Computed values

VNbTa<sub>2</sub>N<sub>4</sub> in Amm2 by r2SCAN meta-GGA => density 11.29 g/cm³, mean distance to the nearest neighbour 2.171 Å, lattice constant a 2.909 Å, lattice constant b 5.655 Å, lattice constant c 10.04 Å, mean distance from Nb to its 6 nearest neighbours 2.210 Å
Mo4Se4TeS3 in Cm, neutral S-on-Se antisite (site 3 of 4), 24-atom cell by PBE+D3(BJ) => mean outward shift of the defect site's first shell of neighbours -0.021 Å, largest shift of a host atom 0.022 Å
PtNi, thin film exposing the (110) face, ≈8-Å-thick layer, film plane {100} in the underlying cubic frame, outermost Pt exchanged for Al by DFT-LDA => density of states within about 0.2 eV of the Fermi level 0.844 states/eV per atom
ReMnS<sub>4</sub> in P-1, 2D sheet, 2L by PBE+D3(BJ) (remark: doubtful) => ionization energy 5.66 eV
cesium triiodide (CsI<sub>3</sub>) in Pnma, (0 0 1)-oriented surface, t<sub>film</sub> = 5.2 Å by GGA-PBE => surface energy 0.05 J/m²
(11-20)-oriented CuPt-type GaInP<sub>2</sub> surface, t<sub>film</sub> = 7.9 Å by GGA-PBEsol => ionization energy 5.06 eV
ZnCuO<sub>2</sub> in P-4m2, manganese substitutional on zinc (MnZn), 1-in-8 replacement by r2SCAN meta-GGA => density of states within about 0.4 eV of the Fermi level 0.284 states/eV per atom, spin polarisation near the Fermi level -78.21 %, net spin moment of the cell 6.999 μB, largest spin moment on one atom 1.562 μB
CdHgSr<sub>4</sub>Ge<sub>2</sub> in R-3m, neutral vacant strontium site (VSr) (next to 1 Cd, 4 Ge and 3 Hg), 32-atom cell, μ<sub>i</sub> = μ<sub>i</sub>(pure element) by MACE-MPA-0+D3(BJ) (machine-learned potential) => formation energy 1.67 eV
diniobium carbide (Nb<sub>2</sub>C), thin film exposing the (10-10) face, approximately 8 Å thick, with V on the outermost Nb sites by GGA-PBEsol => density of states within about 0.2 eV of the Fermi level 0.820 states/eV per atom, spin polarisation near the Fermi level 14.68 %, largest spin moment on one atom 1.075 μB
NbWS4 in Cm, sheet, 1 layer by r2SCAN+D3(BJ) => work function 6.05 eV
Mo<sub>2</sub>W<sub>2</sub>Nb in I4mm, lead substitutional on molybdenum (PbMo) (next to 4 Nb and 4 W), 10% Pb-doped by GGA-PBE => lattice constant a 3.211 Å, lattice constant c 16.13 Å, mean distance from the doped site to its 8 nearest neighbours 2.871 Å, change in volume per atom 1.792 %
CaBiS2F in P4/nmm, sheet, 1 layer by PBE+D3(BJ) => electron affinity 4.15 eV
MoWN<sub>2</sub> in P3m1, neutral boron interstitial defect (B<sub>i</sub>), periodic cell with 32 atoms by r2SCAN meta-GGA => density of states within about 0.4 eV of the Fermi level 0.378 states/eV per atom
Sb<sub>2</sub>AsS<sub>2</sub> in C2/m by revPBE+D3(BJ) (remark: doubtful) => density of states within about 0.2 eV of the Fermi level 0.018 states/eV per atom
silica (SiO<sub>2</sub>) in P6<sub>3</sub>22, germanium substitutional on silicon (GeSi), 1-in-12 replacement by GGA-PBE => calculated widest gap near the Fermi level 5.143 eV, calculated gap between filled and empty levels 5.143 eV; vs observed: undoped SiO2 (hexagonal, P3121): band gap 8.9 eV (direct)
(1 0 0)-oriented AlFeF<sub>5</sub> surface in Immm, t<sub>film</sub> = 3.6 Å by GGA-PBEsol => electron affinity 4.81 eV
(1 0 0)-oriented D022 tantalum trialuminide surface in I4/mmm, t<sub>film</sub> = 15.3 Å by EAM (force field) => surface energy 1.04 J/m²
Zn<sub>4</sub>CdMgO<sub>6</sub> in P3m1, manganese substitutional on zinc (MnZn) (site 2 of 4), 25% Mn-doped by GGA-PBEsol (remark: doubtful: the moment doesn't fit the electron count, so bands are partly filled on this k-mesh) => net spin moment of the cell 4.827 μB, largest spin moment on one atom 4.264 μB
Ga<sub>4</sub>ScYN<sub>6</sub> in Cm, zinc substitutional on gallium (ZnGa) (site 2 of 2), 8.33% Zn-doped by DFT-LDA => net spin moment of the cell 0.993 μB, largest spin moment on one atom 0.166 μB
(1 1 0)-oriented γ-copper(I) iodide surface, t<sub>film</sub> = 4.2 Å by HSE06+D3(BJ) => ionization energy 5.48 eV; vs observed: CuI (F-43m): ionisation energy 6 eV (photoemission threshold)
(11-20)-oriented ZnCdSe<sub>2</sub> surface in R3m, t<sub>film</sub> = 4.1 Å by GGA-PBEsol => ionization energy 5.78 eV
chalcopyrite AgInS2 in I-42d, neutral In-on-Ag antisite, 32-atom cell by WC => net spin moment of the cell 0.009 μB, largest spin moment on one atom 0.003 μB
(0 0 1)-oriented CrB-type nickel monoboride surface, t<sub>film</sub> = 6.0 Å by DFT-LDA => density of states within about 0.2 eV of the Fermi level 0.343 states/eV per atom
SnGe<sub>2</sub>S<sub>3</sub>Se<sub>3</sub> in P31m, 2D sheet, 2L by PBE+D3(BJ) => mean distance to the nearest neighbour 2.507 Å, height between the outermost atoms 8.859 Å, mean spacing of the layers 5.899 Å